{"formula": "trigonal AlGa2P3", "sg": "P3m1", "case": "neutral Ga antisite on the P site (site 1 of 6), 36-atom cell, from the pure elements", "xc": "DFT (r2SCAN)", "remark": "doubtful: it includes the strain energy of another functional's geometry", "ΔEf [eV]": 2.88}
{"formula": "hexagonal Ru3Sc3BP2", "sg": "P-62m", "case": "(10-10) facet, 16.9 Å film", "xc": "DFT (r2SCAN)", "D(E) averaged from about 0.2 eV below to about 0.2 eV above EF [states/eV per atom]": 0.359}
{"formula": "tetragonal GeSiO4", "sg": "P-421m", "case": "(001) facet, 11.2 Å film", "xc": "PBE0@PBE", "calculated bandgap energy [eV]": 3.71}
{"formula": "tetragonal NiPtFe2", "sg": "I-4m2", "case": "(100) facet, 7.3 Å film", "xc": "TM", "net magnetic moment μ [μB/atom]": 1.74}
{"formula": "monoclinic Cu3CoY8S4", "sg": "Cm", "xc": "DFT-PBEsol", "D(E) averaged from about 0.4 eV below to about 0.4 eV above EF [states/eV per atom]": 0.637, "formation energy referenced to the Cmcm phases of Y2CuS and Y2CoS [meV atom⁻¹]": 6.089}
{"formula": "rhombohedral YLaPS", "sg": "R3m", "case": "(11-20) facet, 4.0 Å film", "xc": "DFT (r2SCAN)", "remark": "doubtful", "D(E) averaged from about 0.2 eV below to about 0.2 eV above EF [states/eV per atom]": 0.653}
{"formula": "orthorhombic In5PAs4", "sg": "Imm2", "case": "(100) facet, 6.4 Å film", "xc": "DFT-PBEsol", "surface energy σ [J/m^2]": 0.62}
{"formula": "tetragonal Zn2CdSe3", "sg": "I-4m2", "case": "neutral vacant Cd site, 30-atom cell", "xc": "PBEsol+D3(BJ)", "calculated largest Eg near the Fermi energy [eV]": 1.134, "calculated occupied-unoccupied gap [eV]": 0.000}
{"formula": "monoclinic ZnHf4N2", "sg": "P21/m", "xc": "MS-PBEl", "D(E) averaged from about 0.4 eV below to about 0.4 eV above EF [states/eV per atom]": 0.314}
{"formula": "Ti4In5AgAl6", "sg": "Fmmm", "xc": "MACE-MPA-0 (machine-learned potential)", "cell volume per atom [A^3/atom]": 17.8}
{"formula": "Mg3HfTi2N6", "sg": "C2/m", "case": "neutral N interstitial, 48-atom cell, from the pure elements", "xc": "rVV10", "remark": "doubtful: it includes the strain energy of another functional's geometry", "ΔEf [eV]": 3.77}
{"formula": "ScZrBi", "sg": "P4/nmm", "case": "(100) surface, 10.6 Å film", "xc": "DFT (LDA)", "D(E) averaged from about 0.2 eV below to about 0.2 eV above EF [states/eV per atom]": 1.185}
{"formula": "ZrTiPd", "sg": "P4/mmm", "xc": "r2SCAN+SOC", "D(E) averaged from about 0.4 eV below to about 0.4 eV above EF [states/eV per atom]": 0.718}
{"formula": "rhombohedral ZnMg3Ge2O8", "sg": "R-3m", "xc": "DFT-PBEsol", "calculated bandgap energy [eV]": 2.34}
{"formula": "trigonal Sn3Cu2Au", "sg": "P-3m1", "xc": "DFT (r2SCAN)", "heat of formation [eV/atom]": -0.05}
{"formula": "orthorhombic AgPd3", "sg": "Cmmm", "xc": "hybrid DFT (HSE06)", "D(E) averaged from about 0.4 eV below to about 0.4 eV above EF [states/eV per atom]": 0.737}
{"formula": "tetragonal NiCoMo2", "sg": "I4/mmm", "case": "neutral interstitial B atom, 32-atom cell, from the pure elements", "xc": "r2SCAN+rVV10", "remark": "doubtful: it includes the strain energy of another functional's geometry", "ΔEf [eV]": 0.20}
{"formula": "BiMgS2Br", "case": "film with its surfaces parallel to the (100) planes, about 13 Å thick (on the ordered crystal's own axes)", "xc": "WC", "ionization potential (IP) [eV]": 5.11}
{"formula": "W2GeSi3", "sg": "Immm", "case": "(010) surface, 11.9 Å film", "xc": "DFT (LDA)", "E_vac − EF [eV]": 4.55}
{"formula": "hexagonal SrHOBr", "sg": "P63mc", "case": "N dopant on an O site, 1 in 8", "xc": "DFT (r2SCAN)", "net μ_spin per cell [μB]": 1}
{"formula": "BeZn2S3", "sg": "Imm2", "case": "(010) surface, 21.9 Å film", "xc": "hybrid DFT (HSE06)", "avg. NN distance rNN [Å]": 2.182, "extent of the slab's atomic coordinates along the surface normal [Å]": 20.32, "minimum distance between any two atoms [Å]": 2.079}
{"formula": "monoclinic AlCuSSe", "sg": "Cc", "case": "(010) facet, 3.8 Å film", "xc": "HISS", "ionization potential (IP) [eV]": 7.03}
{"formula": "orthorhombic Al6CuTi", "sg": "Cmmm", "case": "neutral Cu antisite on the Ti site, 32-atom cell, from the pure elements", "xc": "hybrid DFT (HSE06)", "remark": "doubtful: it includes the strain energy of another functional's geometry", "ΔEf [eV]": 1.91}
{"formula": "rhombohedral Mo6Nb", "sg": "R-3", "xc": "DFT (r2SCAN)", "cell volume per atom [A^3/atom]": 15.9}
{"formula": "trigonal RhNiF6", "sg": "P312", "case": "neutral F self-interstitial, 24-atom cell", "xc": "HSE12s", "calculated occupied-unoccupied gap [eV]": 2.631, "net μ_spin per cell [μB]": 8, "maximum local spin moment [μB]": 1.836}
{"formula": "orthorhombic Ga4Pt3PdLa3", "sg": "Imm2", "xc": "DFT-PBEsol", "cell volume per atom [A^3/atom]": 20.7}
{"formula": "tetragonal AlGaCu4TiSc", "sg": "P4/mmm", "case": "Sn dopant on an Al site, 1 in 4", "xc": "hybrid DFT (HSE06)", "substitution energy E_sub [eV]": 0.57}
{"formula": "hexagonal CuSrSb", "sg": "P63/mmc", "case": "(11-20) facet, 4.5 Å film", "xc": "DFT-PBEsol", "CBM depth below vacuum [eV]": 2.81}
{"formula": "cubic MoNb2Ti", "sg": "Fm-3m", "case": "(110) facet, 9.1 Å film", "xc": "DFT (r2SCAN)", "E_vac − EF [eV]": 4.45}
{"formula": "tetragonal InV2", "sg": "I4/mmm", "xc": "TM", "D(E) averaged from about 0.2 eV below to about 0.2 eV above EF [states/eV per atom]": 0.728, "⟨vF⟩ [10⁵ m/s]": 3.367}
{"formula": "orthorhombic perovskite calcium hafnate", "case": "N dopant on an O site (next to 2 Ca and 2 Hf), 1 in 24", "xc": "DFT (r2SCAN)", "net μ_spin per cell [μB]": 1, "maximum local spin moment [μB]": 0.703}
{"formula": "orthorhombic SnNb2Ca2Ge", "sg": "Cmcm", "xc": "HISS", "calculated bandgap energy [eV]": 0.00}